Computed values

molybdenum trioxide (MoO3) (Pc, No. 7) was studied in r2SCAN+rVV10 and r2SCAN (remark: signs depend on the cell's orientation), where its piezoelectric strain coefficient (d11) equals -107 pC/N, its piezoelectric strain coefficient (d12) equals 41.6 pC/N, its piezoelectric strain coefficient (d13) equals 62.1 pC/N, its piezoelectric strain coefficient (d15) equals 15.9 pC/N, its piezoelectric strain coefficient (d24) equals 238 pC/N and its piezoelectric strain coefficient (d26) equals -40.6 pC/N.
Within r2SCAN and PBEsol+U, ScIn2CrS6 (R3) (remark: signs depend on the cell's orientation) is found to have a piezoelectric strain coefficient (d11) of -0.6 pC/N, a piezoelectric strain coefficient (d14) of 3.0 pC/N, a piezoelectric strain coefficient (d15) of 4.7 pC/N, a piezoelectric strain coefficient (d22) of 2.1 pC/N, a piezoelectric strain coefficient (d31) of 1.9 pC/N and a piezoelectric strain coefficient (d33) of -5.3 pC/N.
Within r2SCAN and HSE06, BaAgPdF6 (P1) (remark: signs depend on the cell's orientation) is found to have a piezoelectric strain coefficient (d21) of 0.7 pC/N, a piezoelectric strain coefficient (d22) of -3.4 pC/N, a piezoelectric strain coefficient (d23) of 2.9 pC/N, a piezoelectric strain coefficient (d24) of 6.8 pC/N, a piezoelectric strain coefficient (d25) of 0.5 pC/N and a piezoelectric strain coefficient (d26) of 1.0 pC/N.
Within DFT-r2SCAN, barium chlorate (Ba(ClO3)2) (Fdd2, No. 43) (remark: signs depend on the cell's orientation) is found to have a piezoelectric strain coefficient (d15) of -17.8 pC/N, a piezoelectric strain coefficient (d24) of 1.1 pC/N, a piezoelectric strain coefficient (d31) of 5.7 pC/N, a piezoelectric strain coefficient (d32) of -1.6 pC/N and a piezoelectric strain coefficient (d33) of -4.2 pC/N.
Rb6HgSe4 (P63mc) was studied in r2SCAN+rVV10 and r2SCAN (remark: signs depend on the cell's orientation), where its piezoelectric strain coefficient (d15) equals 3.1 pC/N, its piezoelectric strain coefficient (d31) equals 14.9 pC/N and its piezoelectric strain coefficient (d33) equals -42.6 pC/N.
Within DFT-r2SCAN, La4O4SeS2 (Amm2, No. 38) (remark: signs depend on the cell's orientation) is found to have a piezoelectric strain coefficient (d15) of 52.5 pC/N, a piezoelectric strain coefficient (d24) of -1.3 pC/N, a piezoelectric strain coefficient (d31) of 0.9 pC/N, a piezoelectric strain coefficient (d32) of -0.3 pC/N and a piezoelectric strain coefficient (d33) of -0.3 pC/N.
LiHgPO4 (P-42_1m, No. 113) was studied in DFT-r2SCAN (remark: signs depend on the cell's orientation), where its piezoelectric strain coefficient (d14) equals -6.6 pC/N and its piezoelectric strain coefficient (d36) equals -2.2 pC/N.
Within DFT-r2SCAN, alpha-barium pentafluoroaluminate (remark: signs depend on the cell's orientation) is found to have a piezoelectric strain coefficient (d14) of -4.8 pC/N, a piezoelectric strain coefficient (d25) of 0.9 pC/N and a piezoelectric strain coefficient (d36) of -3.2 pC/N.